r2SCAN meta-GGA run on diffusion of Hf along the Σ11 (113)[1-10] symmetric tilt GB in fcc Cu (remark: this method missed its lab check) finished: migration barrier of the pair of substitutional Hf and a vacancy on Cu sites (along [1-10]) = 1.27 eV, migration barrier of the pair of substitutional Hf and a vacancy on Cu sites (along [33-2]) = 1.50 eV